Simulation summary

HSE06 hybrid DFT run on beta-Ga2O3 [C2/m], K on Ga's site, charge +2, spin 2, on the Ga site with 4 O at a mean 1.84 Å, about C1 symmetry, nucleus: K with 5 O at 2.23 to 3.12 Å, part of the defect, 2.23 Å from the atom with the most spin (remark: a lower, rearranged state exists; the ground state is unsure; the isotropic part lacks core polarization) finished: ³⁹K hyperfine tensor eigenvalue smallest in magnitude = 9.75 MHz, ³⁹K Ayy (principal hyperfine value intermediate in magnitude) = 12.6 MHz, largest-magnitude principal value of the ³⁹K hyperfine tensor = 14.9 MHz